Crystal & Space group & Case & Theory & Remark & Result \\
\hline
Sb$_3$Ga$_2$P$_5$ & R3m & - & DFT (PBE) & - & electronic density of states near the Fermi level (within about 0.2 eV) 0.275 states/eV per atom \\
Ta$_3$Al$_5$ & Pmmm & - & DFT (PBEsol) & - & electronic density of states near the Fermi level (within about 0.2 eV) 0.500 states/eV per atom; polycrystalline shear modulus in the Voigt-Reuss-Hill approximation 77.50 GPa; E$_{VRH}$ 198.4 GPa; VRH Poisson's ratio 0.280; aggregate compressional wave velocity V$_P$ 5.370 km/s; isotropic aggregate V$_S$ 2.969 km/s \\
HfPtSe$_3$Te & - & free-standing 2D crystal, biaxial strain ε$_∥$ = -0.8% & DFT-LDA & doubtful & electronic density of states near the Fermi level (within about 0.2 eV) 0.175 states/eV per atom \\
Pd$_2$CuSn & P$\bar{6}$m2 & - & RPBE & - & electronic density of states near the Fermi level (within about 0.2 eV) 0.407 states/eV per atom; average Fermi velocity 6.313 10⁵ m/s \\
GeBiGaTe$_4$ & I$\bar{4}$m2 & - & DFT-LDA & - & electronic density of states near the Fermi level (within about 0.2 eV) 0.590 states/eV per atom \\
TiTaRu2 & P4/mmm & -1% biaxial strain in the (110) plane & optB88-vdW & - & electronic density of states near the Fermi level (within about 0.2 eV) 0.765 states/eV per atom; average Fermi velocity 3.376 10⁵ m/s \\
Mn$_2$Fe$_2$PdNi$_3$ & Pmmm & uniaxial [010] strain of +1.5%, laterally clamped & DFT (PBE) & - & electronic density of states near the Fermi level (within about 0.2 eV) 1.057 states/eV per atom; spin polarisation near the Fermi level -55.81 %; maximum spin magnetic moment on a single atom 3.425 μ_B; energy relative to the unstrained structure 1.437 meV per atom; stress along the uniaxial loading direction (positive for tension) 2.744 GPa \\
HfCl3 & P63/mcm & - & PBE+D3(BJ) & doubtful & electronic density of states near the Fermi level (within about 0.2 eV) 0.369 states/eV per atom \\